Computed values

When the reaction SiH2I2* → SiHI2* + H* on Si-terminated C54-TiSi2(111) precovered with 3.9 (Cp) per nm² (slab area 1.82 × 10⁻¹⁴ cm² per cell) is calculated with harmonic transition-state theory on RPBE//rev-vdW-DF2 (remark: an adsorbed state may be short-lived; it may split as it lands; the layer has a lower arrangement that the search missed; the layer rearranges into a higher form than its reference, and a lower one may exist; only an estimate, as no saddle converged; the reactant is unbound in this method, so this means little), the log10 of the forward rate constant in s⁻¹ (200 °C) is -9.2, the log10 of the forward rate constant in s⁻¹ (300 °C) is -5.5 and the log10 of the forward rate constant in s⁻¹ (400 °C) is -2.8. When Ag incorporated on the Ti sublattice in cubic STO in #221 is calculated with HSE06 (remark: less sure for a partly filled d or f shell; the host's gap is unsure), the transition level above valence band (+1/-1) is 0.91 eV, the transition level below conduction band (+1/-1) is 2.42 eV, the transition level above valence band (-1/-2) is 1.45 eV, the transition level below conduction band (-1/-2) is 1.88 eV, the transition level above valence band (-2/-3) is 2.07 eV and the transition level below conduction band (-2/-3) is 1.26 eV.